DFT-PBEsol run on rock-salt TiC (space group Fm-3m), Ta substituting for Ti, 1 in 16 finished: lattice parameter a = 4.304 Å, ⟨d⟩ from the doped site to its 6 NNs = 2.168 Å, lattice volume change on a per-atom basis = 0.767 %
DFT-PBE run on MgAl2 (space group Cmcm, orthorhombic), substitutional Cd impurity at the Al site (next to 6 Al and 6 Mg), 1 out of 24 finished: energy of substitution = 0.07 eV
DFT-PBEsol run on AgAlTe2 (space group I-42d), (110) surface, 13.2 Å film finished: calculated bandgap = 1.39 eV [lab value: bulk AgAlTe2 (chalcopyrite, I-42d): band gap 2.35 eV]
DFT (LDA) run on Ga3AlAs4 (space group Pm, monoclinic), substitutional Zn impurity at the Ga site (site 2 of 3), x_Zn = 8.33% finished: calculated largest spacing between adjacent energy levels near the Fermi level = 0.333 eV, calculated gap between the highest occupied and lowest unoccupied levels = 0.000 eV [lab value: Ga0.75Al0.25As (alloy, F-43m): band gap 1.81 eV (film, 300 K, direct, reflectivity)]
GFN1-xTB (tight binding) run on TiMoS4 (space group P-6m2), neutral Ti interstitial, 24-atom cell (remark: doubtful: it relaxed to a cell whose proportions differ from the given one's by over 8%) finished: density of states within about 0.4 eV of the Fermi energy = 0.751 states/eV per atom
DFT-PBEsol run on Cs6YSc2As3Se3 (space group P-62m, hexagonal) finished: cell volume per atom = 40.0 Å3/atom
DFT-PBEsol run on GaBNSb (space group P3m1, trigonal), neutral Ga antisite on the Sb site, 36-atom supercell, elemental reference states finished: ΔE_f = -0.52 eV
DFT-PBEsol run on HfZrCN(11-20) surface (space group R3m, rhombohedral), d_slab = 6.5 Å (remark: doubtful) finished: density of states within about 0.2 eV of the Fermi energy = 0.508 states/eV per atom
HSE03 run on TiSnO4 (space group I-4m2, tetragonal) finished: calculated bandgap = 3.78 eV
HSE03 run on In2ScAlO6 (space group P-6m2, hexagonal) finished: calculated largest spacing between adjacent energy levels near the Fermi level = 3.632 eV, calculated gap between the highest occupied and lowest unoccupied levels = 3.632 eV
HSE06@PBE run on HfZrO4(010) surface (space group Pmmn, orthorhombic), d_slab = 3.6 Å finished: ionization potential = 7.41 eV
DFT-r2SCAN run on Fe, thin (001)-oriented layer, approx. thickness 14 Å, Co instead of the outermost Fe finished: calculated bandgap = 0.00 eV
DFT-PBEsol run on WTiO4 (space group Pmmm) finished: density of states within about 0.4 eV of the Fermi energy = 0.448 states/eV per atom
DFT-PBEsol run on GaAlNP (space group R3m, rhombohedral) finished: lattice parameter a = 3.428 Å, lattice constant c = 17.87 Å
PET-MAD-S 1.6 (machine-learned potential) run on HfZrC2 (space group R-3m), neutral Zr-on-Hf antisite, 28-atom cell, from the pure elements finished: ΔE_f = 0.15 eV
DFT (LDA) run on alpha-quartz GeO2, substitutional Al impurity at the Ge site, x_Al = 11.1% finished: lattice parameter a = 4.927 Å, lattice constant c = 5.613 Å, ⟨d⟩ from the doped site to its 4 NNs = 1.751 Å, lattice volume change on a per-atom basis = 0.541 %
DFT-PBE run on RuFe2(100) surface (space group Fmmm, orthorhombic), d_slab = 5.7 Å finished: E_vac − E_F = 4.23 eV
DFT (LDA) run on MgCdTe2 (space group P3m1), (11-20) surface, 4.6 Å film finished: ionization potential = 6.02 eV
DFT-r2SCAN run on Y2Se3 (space group R-3m), sheet, 2 layers finished: conduction band minimum below the vacuum level = 4.72 eV
DFT-PBEsol run on LaAuO2 (space group R-3m, rhombohedral), substitutional Ni impurity at the Au site, x_Ni = 25% finished: lattice parameter a = 3.861 Å, lattice constant c = 17.34 Å, ⟨d⟩ from the doped site to its 2 NNs = 1.785 Å, lattice volume change on a per-atom basis = -1.769 %
BLYP run on Nb2SC(010) surface (space group Imm2, orthorhombic), d_slab = 7.9 Å (remark: doubtful: it includes the strain energy of another functional's geometry) finished: surface energy = 1.83 J m⁻²
DFT (LDA) run on NiAl (space group R-3m, rhombohedral), neutral interstitial C atom, 32-atom host supercell finished: density of states within about 0.4 eV of the Fermi energy = 0.481 states/eV per atom
r2SCAN+rVV10 run on Tl2VCS (space group P-6m2), (11-20) surface, 3.4 Å film (remark: doubtful: it includes the strain energy of another functional's geometry) finished: surface energy = 0.76 J m⁻²
DFT-PBE run on Na2TeO3(100) surface (space group Pma2, orthorhombic), d_slab = 21.2 Å finished: calculated bandgap = 2.59 eV
DFT-PBEsol run on ZnSnCTe(11-20) surface (space group R3m, rhombohedral), d_slab = 5.7 Å finished: E_vac − E_F = 4.54 eV
PBE+D3(BJ) run on NbSSe (space group P3m1, trigonal), substitutional In impurity at the Nb site (site 1 of 4), x_In = 25% finished: lattice parameter a = 3.411 Å, lattice constant c = 24.20 Å, ⟨d⟩ from the doped site to its 6 NNs = 2.657 Å, lattice volume change on a per-atom basis = 4.577 %
PBE+D3(BJ) run on ScAsSe2Te (space group R3m, rhombohedral) finished: calculated E_g (direct) = 0.782 eV
DFT-PBEsol run on BiSb3Se4Te2, neutral missing Sb atom (site 3 of 3) in a sheet, 20-atom supercell, elemental reference states finished: ΔE_f = 2.37 eV
PBE+D3(BJ) run on PtSSe (space group P21/m) finished: lattice parameter a = 4.744 Å, lattice parameter b = 3.679 Å, lattice constant c = 6.366 Å, ρ = 9.150 g/cm3, mean nearest-neighbor separation = 2.437 Å, ∠(a, c) of the conventional cell = 90.26 degrees
DFT-r2SCAN run on Si5C2Ge3 (space group Cm, monoclinic), substitutional Sn impurity at the Ge site (site 2 of 3), 1 out of 9 finished: density of states within about 0.4 eV of the Fermi energy = 0.081 states/eV per atom
PBE+D3(BJ)-ATM run on In2Ga2P3As (space group Cmm2, orthorhombic) finished: bulk elastic modulus = 70 GPa
SevenNet-l3i5 (machine-learned potential) run on Hf3ZrNi7Ge6 (space group R-3m) finished: ΔH_f = -0.66 eV atom⁻¹